DFT results

When a neutral Rh vacancy (site 1 of 3) in La₂Rh₄AlGe₃ (P4̄m2) (30-atom cell, from the pure elements) is calculated with r²SCAN, the formation energy is 1.92 eV.
We ran r²SCAN on a neutral Ca vacancy in Ca2ZnNSb (P4/mmm) (30-atom cell, from the pure elements) and found that its formation energy is 3.37 eV.
We ran LDA on a neutral Ga-on-Ir antisite in HfIrGa₅ (P4/mmm) (28-atom cell, from the pure elements) (remark: doubtful: it includes the strain energy of another functional's geometry) and found that its formation energy is 2.37 eV.
We ran HSE on a neutral Ag-on-Sc antisite in Sc2AgGa (Fm-3m) (32-atom cell, from the pure elements) (remark: doubtful: it includes the strain energy of another functional's geometry) and found that its formation energy is 1.15 eV.
We ran HSE on a neutral Cu vacancy in CsCu4Se3 (P4/mmm) (32-atom cell, from the pure elements) (remark: doubtful: it includes the strain energy of another functional's geometry) and found that its formation energy is 0.92 eV.
When a neutral Bi vacancy (site 1 of 2) in NaRuBi₂O₆ (R3) (30-atom cell, from the pure elements) is calculated with rev-vdW-DF2 (remark: doubtful: it includes the strain energy of another functional's geometry), the formation energy is 4.04 eV.
When a neutral Pd vacancy (10-fold site) in ScPdSn (P6̄2c) (36-atom cell, from the pure elements) is calculated with PET-MAD-S 1.6 (machine-learned potential), the formation energy is 2.16 eV.
When a neutral V vacancy (next to 2 Rh and 6 V) in V7Rh (Im-3m) (32-atom cell, Rh-rich) is calculated with LDA (remark: doubtful: it includes the strain energy of another functional's geometry), the formation energy is 3.06 eV.
We ran PET-OMAD-S (machine-learned potential) on a neutral Pt vacancy (site 3 of 3) in SrPt₃ (R3̄m) (36-atom cell, Pt-rich) and found that its formation energy is 1.90 eV.
When a neutral Zn-on-Mg antisite in MgZn₂O₃ (P3̄m1) (48-atom cell, from the pure elements) is calculated with r²SCAN+rVV10, the formation energy is 2.85 eV.
We ran HSE on a neutral B vacancy in La3Rh9B2Ge (P-3m1) (30-atom cell, from the pure elements) (remark: doubtful: it includes the strain energy of another functional's geometry) and found that its formation energy is 2.30 eV.
When a neutral Y vacancy (site 4 of 4) in Y₆ScInN₈ (P2/m) (32-atom cell, from the pure elements) is calculated with HSE (remark: doubtful: it includes the strain energy of another functional's geometry), the formation energy is 10.40 eV.
We ran SevenNet-0 (machine-learned potential) on a neutral O vacancy in BaOsBiO₆ (P312) (27-atom cell, from the pure elements) and found that its formation energy is 1.40 eV.
We ran MACE-MPA-0 (machine-learned potential) on a neutral native Ga interstitial in In₂GaN₃ (C222₁) (24-atom cell, from the pure elements) and found that its formation energy is 4.53 eV.
We ran r²SCAN on a neutral Zn vacancy (5-fold site) in Sc₃Zn₉Al₂ (C2/m) (28-atom cell, from the pure elements) and found that its formation energy is 1.38 eV.
We ran HSE on a neutral Ni-on-In antisite in Ni4AuIn (F-43m) (24-atom cell, from the pure elements) (remark: not the ground state; doubtful: it includes the strain energy of another functional's geometry) and found that its formation energy is 1.45 eV.
When a neutral native O interstitial in HfSn₃O₈ (Cm) (36-atom cell, from the pure elements) is calculated with SevenNet-0 (machine-learned potential), the formation energy is 1.46 eV.
When a neutral Ru-on-Ir antisite (next to 6 La and 1 Ru) in La₆RuIr₂Rh (R3) (30-atom cell, from the pure elements) is calculated with r²SCAN+D3(BJ)-ATM, the formation energy is 1.25 eV.
We ran BEEF-vdW on a neutral Pb-on-Te antisite (site 2 of 4) in Pb₃Sn₃Se₂Te₄ (Cm) (36-atom cell, from the pure elements) (remark: doubtful: it includes the strain energy of another functional's geometry) and found that its formation energy is 1.89 eV.
When a neutral H interstitial in Ga9NAs8 (P31m) (36-atom cell, from the pure elements) is calculated with LDA (remark: doubtful: it includes the strain energy of another functional's geometry), the formation energy is 0.24 eV.
When a neutral Pt vacancy in RuPtNi2Al4 (P4mm) (32-atom cell, from the pure elements) is calculated with r²SCAN, the formation energy is 1.78 eV.
We ran GGA-PBEsol on a neutral H interstitial in MnIn₂SnO₆ (R3) (40-atom cell, from the pure elements) and found that its formation energy is 0.70 eV.
We ran HSE on a neutral O interstitial in CaCu₂In (Pmma) (32-atom cell, from the pure elements) (remark: doubtful: it includes the strain energy of another functional's geometry) and found that its formation energy is -2.86 eV.
When a neutral Ni vacancy (site 3 of 3) in PtNi5Al6 (Cmmm) (36-atom cell, from the pure elements) is calculated with r²SCAN+rVV10, the formation energy is 0.92 eV.
We ran GGA-PBEsol on a neutral N vacancy (site 2 of 4) in ordered In₀.₅Ga₀.₅N (Cc) (32-atom cell, from the pure elements) and found that its formation energy is 2.76 eV.
We ran optB88-vdW on a neutral Tl-on-vanadium antisite in Tl₂VF₆ (Fm3̄m) (36-atom cell, from the pure elements) (remark: doubtful: it includes the strain energy of another functional's geometry) and found that its formation energy is 6.24 eV.
When a neutral Mg vacancy (site 2 of 3) in ordered Mg₀.₃₇₅Cd₀.₆₂₅Te (Pm) (32-atom cell, from the pure elements) is calculated with TM (remark: doubtful: it includes the strain energy of another functional's geometry), the formation energy is 3.59 eV.
We ran BEEF-vdW on a neutral As vacancy in Zr₆CoAs₂ (P31m) (27-atom cell, from the pure elements) (remark: doubtful: it includes the strain energy of another functional's geometry) and found that its formation energy is 4.47 eV.
We ran optPBE-vdW on a neutral Y-on-K antisite (site 1 of 2) in K₂YSbS₄ (P2/m) (32-atom cell, from the pure elements) (remark: doubtful: it includes the strain energy of another functional's geometry) and found that its formation energy is 0.18 eV.
When a neutral B vacancy in Ru4Al3B2 (P4/mmm) (36-atom cell, from the pure elements) is calculated with r²SCAN+SOC (remark: doubtful: it includes the strain energy of another functional's geometry), the formation energy is 1.70 eV.
We ran PET-OMat-S (machine-learned potential) on a neutral Pd-on-Sb antisite (site 3 of 3) in Sr₂PdPt₃Sb₄ (P4̄m2) (30-atom cell, from the pure elements) and found that its formation energy is 1.57 eV.
We ran PET-MAD-S 1.6 (machine-learned potential) on a neutral He interstitial in HgSnAs₂ (I4̄2d) (32-atom cell, from the pure elements) and found that its formation energy is 0.64 eV.